Q: What does DFT (r2SCAN) give for ScCu2Si2 (I4/mmm)?
A: The shear modulus is 75 GPa and the Young's modulus is 189 GPa.

Task: estimate the DFT (r2SCAN) result for rhombohedral Fe5MnSi4 (R-3m).
Answer: shear modulus 153 GPa and Young's modulus 379 GPa

Task: estimate the DFT (r2SCAN) result for cubic Ca3B2N4 (Pm-3m).
Answer: shear modulus 45 GPa and Young's modulus 116 GPa

Q: What does DFT (r2SCAN) give for KWO3F (P21/m)?
A: The shear modulus is 17 GPa and the Young's modulus is 46 GPa.